DFT results

When TaNbMoMn (P4mm) is calculated with hybrid DFT (HSE06) (remark: doubtful: it includes the strain energy of another functional's geometry), the ΔHf is 0.21 eV atom⁻¹.

When Mg2HfTiP4 (P-1) is calculated with PBEsol+DMFT, the largest persistent d-electron local moment in the paramagnet is 0.042 Bohr magnetons, the largest instantaneous d-shell magnetic moment is 1.501 Bohr magnetons and the QP mass enhancement is 1.078.

We ran r²SCAN+SOC on a substitutional Pb impurity at the Ga site (Pb_{Ga}) in Ga1 La4 Sn3 (Pmm2) (substituted fraction x = 1/4) (remark: doubtful: it includes the strain energy of another functional's geometry) and found that its substitutional energy is -0.29 eV.

We ran PET-OMAD-S (machine-learned potential) on Ca1 Cs2 Se2 (Ibam) and found that its cell volume per atom is 40.5 Å^3/atom.

We ran SG4 on a neutral N interstitial (N_{i}) in Al1 Ga2 Hf3 Ni1 Rh2 (Cm) (periodic cell with 27 atoms) and found that its DOS within ~0.4 eV of EF is 0.484 states/eV per atom.

We ran hybrid DFT (HSE06) on the (100) Ge3 Ni1 Y1 surface (Cmmm) (4.0 Å thick film) (remark: doubtful: it includes the strain energy of another functional's geometry) and found that its surface energy γ is 1.25 J m-2.

We ran DFT (r2SCAN) on Ni2 Si2 Tb1 (I4/mmm) and found that its net spin moment is 1.25 μB per atom.

When Fe substituting for Se (site 1 of 2) in ε-InSe (P-6m2) (1 in 16) is calculated with PBEsol+SOC, the total magnetization of the cell is 2.073 Bohr magnetons, the maximum local spin moment is 2.652 Bohr magnetons and the maximum absolute m_orb over all atomic sites is 0.345 Bohr magnetons.

We ran hybrid DFT (HSE06) on a neutral Al-on-Au antisite (8-fold site) in YAu2Al4Si (P4/nmm) (32-atom cell) and found that its DOS within ~0.4 eV of EF is 0.195 states/eV per atom.

We ran DFT (PBEsol) on Pd3 Ti2 V4 (Fmm2) and found that its DOS within ~0.4 eV of EF is 1.380 states/eV per atom and its Ti2Pd–V2Pd mixing energy (I4/mmm endmembers as reference) is 19.91 meV per atom.

When ordered HfS1.5Se0.5 (Pm) is calculated with HSE06+D3, the unit cell dimension a is 6.131 Å, the lattice parameter b is 3.646 Å, the cell length c is 6.312 Å, the density ρ is 6.263 g/cc, the average nearest-neighbor distance is 2.551 Å and the angle β between the conventional lattice vectors a and c is 90.12 °.

We ran PET-OMat-S (machine-learned potential) on a substitutional Bi impurity at the Hf site (Bi_{Hf}) (15-fold site) in Al1 Hf3 N1 (Cmcm) (substituted fraction x = 1/18) and found that its substitutional energy is 3.03 eV.

When a substitutional Sc impurity at the Zr site (Sc_{Zr}) in Ga1 Rh1 Zr1 (P-62m) (16.7% Sc-doped) is calculated with DFT (PBEsol) (remark: doubtful: the cell's symmetry or starting geometry may have kept it from a lower structure), the DOS within ~0.4 eV of EF is 0.623 states/eV per atom.

We ran r²SCAN+D3(BJ) on a sheet of PuI3 (Cmcm) (1 layer) and found that its maximum local spin moment is 4.936 Bohr magnetons.

We ran PET-MAD-S 1.6 (machine-learned potential) on Ta2NbAl2 (P4/mbm) (remark: without LO-TO splitting) and found that its highest Γ-point phonon frequency is 504 1/cm.

When PdSnS4 (P2/m) is calculated with HSE06+D3, the computed band gap is 1.16 eV.